Computed values

Formula	Symmetry	Theory	Unscreened plasma frequency [eV]	RMS Fermi velocity [×10⁵ m/s]	ρ0 × λ [×10⁻¹⁶ Ω m²]	Lowest free-carrier plasma energy [eV]	Maximum Drude plasma frequency [eV]	Product of resistivity and electron mean free path along the most favourable axis [×10⁻¹⁶ Ω m²]
NiRhSb₆	C2/m, no. 12	r2SCAN+rVV10	2.33	3.71	35.3	2.09	2.52	31.6
Nb₂Pd₉Pt	P4/mmm, no. 123	r2SCAN meta-GGA	3.45	4.59	21.5	2.01	3.99	16.0
CaMg₆In₂	P4/mmm, no. 123	r2SCAN meta-GGA	5.35	8.18	15.2	4.28	5.81	13.0
Sr₂Pd₂Sn	Fdd2, no. 43	r2SCAN meta-GGA	0.95	3.47	209	0.76	1.24	146
ScMg₄Pd₁₅	P4/mmm, no. 123	r2SCAN meta-GGA	4.58	3.72	10.7	4.02	4.84	9.97
La₂Pt₃GeSi₄	P4̄m2, no. 115	r2SCAN meta-GGA	3.85	5.67	20.3	2.53	4.37	16.5
Mg₂Rh₃Ga	P3̄m1, no. 164	r2SCAN meta-GGA	6.18	7.67	10.1	5.67	6.43	9.41
YMn4Si2	Cmmm	r2SCAN meta-GGA	1.97	2.72	36.5	0.86	2.57	21.0
Ti2Pd9Sn	P4/mmm	r2SCAN meta-GGA	2.09	4.49	52.6	1.56	2.31	43.3
La₄MgGe₂	Cc, no. 9	r2SCAN meta-GGA	1.00	1.31	70.5	0.96	1.04	66.5
AgIn₄Ga	I4/mcm, no. 140	r2SCAN meta-GGA	6.20	9.60	13.3	6.12	6.37	12.3
CoNiPd	C2/m, no. 12	r2SCAN meta-GGA	5.94	4.58	8.39	5.24	6.70	5.88
MnNbS₄	C2/m, no. 12	r2SCAN+rVV10	2.46	3.77	33.3	1.08	3.22	19.9
Y₂CoSn₆	Cmmm, no. 65	r2SCAN meta-GGA	4.02	6.17	19.4	2.68	4.98	13.0
HfZrZn₂	P4/mmm, no. 123	r2SCAN meta-GGA	2.29	4.33	41.7	2.27	2.35	40.1
Ni₃Zn₂Al₈	Cmmm, no. 65	r2SCAN meta-GGA	5.46	7.63	13.1	5.10	5.97	11.3
Pt₂GaSe₃	P3̄m1, no. 164	r2SCAN+rVV10	2.43	4.49	42.0	2.15	2.56	39.8
La₃Ni₃Al	Cmcm, no. 63	r2SCAN meta-GGA	2.81	2.85	18.9	2.50	3.24	14.8
Sc₃Ti₂NbN₆	C2/m, no. 12	r2SCAN meta-GGA	5.15	5.51	10.9	4.82	5.39	10.1
IrZn	P-6m2	r2SCAN meta-GGA	7.27	8.88	8.52	6.59	8.46	6.37
Pt₂CuSi₄	R3̄m, no. 166	r2SCAN meta-GGA	5.86	7.96	12.3	4.27	6.51	10.2
Ca3Cu6Ga5	Immm	r2SCAN meta-GGA	4.45	5.77	15.2	4.15	4.84	12.7
La₄TeS₃	P6₃/mmc, no. 194	r2SCAN+rVV10	2.63	4.62	35.1	0.94	3.15	25.0
Cu₂Au₈Al	C2/m, no. 12	r2SCAN meta-GGA	7.12	10.7	10.8	6.80	7.53	9.75